Simulation summary

Q: What does HSE06-D3(BJ)//r²SCAN+rVV10 give for the etch step (*Si)GeCl3 + *Si-Cl → *Si-*Si + GeCl4(g), where the two that stay were already bonded before the step (GeCl4 leaving, with a neighbour's Cl; once the site has reacted with 2 Cl2) on Si0.5Ge0.5(100)-(2×1) slab with every dimer atom bonded to a single Cl (bonded neighbors of one Ge in the initial state: Cl (2.17 Å), Cl (2.17 Å), Cl (2.17 Å), Si (2.52 Å), lateral cell area 1.22 nm²) (remark: r2SCAN+rVV10 missed its lab check on desorption; includes the strain of a crowded layer; one random arrangement of the alloy)?
A: The reaction energy with the separated products as the final state is 0.49 eV and the desorption energy of the product molecule is 0.47 eV.